First-principles data

According to r2SCAN+rVV10, WF6 adsorbed on a full inhibitor layer of aniline (bound by aniline + OH* → C6H6N* + H2O; 4.5 per nm²), less one molecule per cell, on a-Al<sub>2</sub>O<sub>3</sub> with a surface OH coverage of 7.2 per nm² (surface cell area 1.11 nm²) (remark: one patch of a glass that a learned potential made; the slab has a lower form) has a closest approach of the molecule's F to any inhibitor H atom of 2.10 Å, a closest F···H contact, F of the molecule to H of the surface of 1.79 Å, a closest approach of the molecule's W to any inhibitor N atom of 2.25 Å, a W height of the precursor above the pristine layer's top heavy atom of -2.7 Å and a Bader net charge of the adsorbate of -0.43 e.